First-principles data

Task: estimate the DFT (r2SCAN) result for SnSSe [P6_3mc].
Answer: electron effective mass 0.34 mₑ

Task: estimate the DFT-PBEsol result for Sr2Ti2Sb2OF2 [I4/mmm].
Answer: min. optical phonon freq. at Γ (imag. as negative) 77.76 cm^-1

Task: estimate the hybrid DFT (HSE06) result for WAl8 intermetallic [I4/mmm] ((001) biaxial strain, ε = +1%).
Answer: theoretical VBM–CBM gap 0.0 eV

Q: What does TM give for Zr6CuP2 (zirconium copper phosphide) [P-62m]?
A: The cell volume per atom is 19 A^3/atom.

Q: What does optB86b-vdW give for BaTaCoO6 (barium tantalum cobalt oxide) [P312] (++− spin pattern)?
A: The maximum local spin moment is 1.202 μB and the energy referenced to the solution from a parallel initial spin alignment is 57.12 meV per Co atom.

Q: What does DFT (r2SCAN) give for GaCu2Ag [P4/mmm]?
A: The cell volume per atom is 14 A^3/atom.

Task: estimate the DFT-PBEsol result for Al3InBN5 [Cm].
Answer: cell volume per atom 10 A^3/atom

Task: estimate the r2SCANh result for Al8As7Sb [R3].
Answer: theoretical VBM–CBM gap 0.9 eV

Q: What does vdW-DF2 give for PSeCl [P2_1/m]?
A: The 193 nm extinction coefficient is 1.612.

Task: estimate the PET-OMat-S (machine-learned potential) result for LiHf2Cl6 (lithium hafnium chloride) [P-31m].
Answer: min. optical phonon freq. at Γ (imag. as negative) -56.64 cm^-1

Q: What does DFT-PBEsol give for SnReS4 (tin rhenium sulfide) [Pmma] (remark: doubtful: the cells may differ in a second way, such as a distortion that only some of them made, so their differences needn't come from the stated change)?
A: The formation energy per atom is -0.3 eV per atom.

Task: estimate the r2SCAN+rVV10 result for CoNiSi2 (cobalt nickel silicide) [P2_1/m].
Answer: magnetization M 0.1 μ_B/atom

Task: estimate the PBEsol+DMFT result for Cd3MnMg4S4Te4 [Cm] (uniaxially strained by +4.5% along [010]).
Answer: highest long-lived on-site d-electron moment in the paramagnetic (PM) phase 4.829 μB and largest instantaneous d-electron local moment 4.847 μB

Q: What does vdW-DF2 give for IrSbTe [P2_1/c]?
A: The DOS within ~0.4 eV of E_F is 0.086 states/eV per atom.

Q: What does hybrid DFT (HSE06) give for SnPtS4 (tin platinum sulfide) [P2/c]?
A: The formation energy per atom is -0.4 eV per atom.

Q: What does PET-MAD-S 1.6 (machine-learned potential) give for Zn2SSe [R3m] (at p = 4.5 GPa)?
A: The cell volume per atom is 20 A^3/atom.